Within r²SCAN, La2Co (R-3m) is found to have an average volume per atom of 29 A^3/atom. Within r²SCAN, La₅Sn₃ (P6₃/mcm) is found to have an average La Bader charge of 1.19 e and an average Sn Bader charge of -1.97 e. Within r²SCAN+rVV10, Ca₂YScTe₄ (P2/m) is found to have a G of 32.5 GPa, a Young modulus of 81.1 GPa, a Poisson ratio (ν) of 0.25, a crystal density of 5.16 g/cc, a bulk modulus of elasticity of 53.7 GPa and a universal anisotropy of 1.4. ScIn (P4/mmm) was studied in r²SCAN, where its average Sc Bader charge equals 1.26 e and its average In Bader charge equals -1.26 e. Within r²SCAN, La₃Y₂Mg₃ (Immm) is found to have an orbital-resolved DOS at EF for La 5d (eV⁻¹ per La atom) of 1.55, an orbital-resolved DOS at EF for La 4f (eV⁻¹ per La atom) of 0.15 and an orbital-resolved DOS at EF for Y 4d (eV⁻¹ per Y atom) of 1.32. Within r²SCAN, Y₂MgNi (P4/mmm) is found to have an average Y Bader charge of 1.27 e, an average Mg Bader charge of -0.54 e and an average Ni Bader charge of -2.00 e. Sc₃O (P6₃/mcm) was studied in r²SCAN, where its bulk modulus B equals 87 GPa. Hf₃Ni₃Sb₄ (I4̄3d) was studied in r²SCAN, where its average Hf Bader charge equals 1.65 e, its average Ni Bader charge equals -0.86 e and its average Sb Bader charge equals -0.60 e. CaRh₄O₈ (R3̄m) was studied in r²SCAN, where its avg. Im ε_inter for λ from 800 to 2500 nm equals 2.9. Within r²SCAN, ScTi₄Fe₅ (P4/mmm) is found to have a first-neighbor distance r(Ti–Fe) of 2.49 Å and a first-neighbor distance r(Sc–Fe) of 2.69 Å. Within r²SCAN+rVV10, Rb₅AuO₂S (P4/mmm) is found to have a m*_DOS (electrons) of 1.6 mₑ, an effective density of states in the conduction band at 300 K of 5.2e+19 cm^-3, an energy offset of the second conduction band from the first of 2.05 eV, a hole effective mass mp* of 2.7 mₑ, a mdh* of 7.1 mₑ and a NV (300 K) of 4.7e+20 cm^-3. CsRhNp₂S₄ (Cmcm) was studied in r²SCAN, where its magnitude of the Rh spin magnetic moment with spin-orbit coupling equals 0.35 μ_B, its magnitude of the Np spin magnetic moment with spin-orbit coupling equals 3.26 μ_B and its net spin moment with SOC equals 6.53 μB per formula unit. In4As3S (I-42m) was studied in r²SCAN+rVV10 (remark: metallic, and in good metals electrons carry most of the heat), where its electronic thermal conductivity at 300 K from the Wiedemann–Franz law (r2SCAN) equals 16 W/m-K, its bulk modulus divided by modulus of rigidity equals 4.37, its vl equals 3.65 km/s, its shear-wave speed cs equals 1.53 km/s, its Debye sound velocity vD equals 1.73 km/s, its Debye temperature TD equals 168 K and its κph,min equals 0.40 W/m-K. Rb₂MgHf₂Se₆ (C2/m) was studied in r²SCAN+rVV10, where its hole effective mass along the b axis equals 0.41 mₑ, its hole eff. mass (a direction) equals 0.48 mₑ and its hole effective mass perpendicular to the ab plane equals 20 mₑ. Within r²SCAN+rVV10, C₁₆H₁₂Cl₂CuN₂O₆ (P1̄) is found to have an average volume per atom of 10 A^3/atom. Within r²SCAN, BaCa(CO3)2 (P21/m) is found to have a m*_DOS (electrons) of 2.1 mₑ, an effective density of states in the conduction band at 300 K of 7.6e+19 cm^-3, an energy offset of the second conduction band from the first of 0.03 eV, a hole effective mass mp* of 3.0 mₑ, a mdh* of 3.7 mₑ and a NV (300 K) of 1.8e+20 cm^-3.